{"formula": "YMoB4", "sg": "Pbam", "case": "600 K", "xc": "r2SCAN meta-GGA", "frequency ω at which the normalized cumulative κL of 100 nm grains reaches 50% [1/cm]": 130, "frequency ω at which the normalized cumulative κL of 100 nm grains reaches 90% [1/cm]": 378}
{"formula": "Cs2PdCl4", "sg": "P4/mmm", "case": "300 K", "xc": "r2SCAN+rVV10", "frequency ω at which the normalized cumulative κL of 100 nm grains reaches 50% [1/cm]": 28, "frequency ω at which the normalized cumulative κL of 100 nm grains reaches 90% [1/cm]": 56}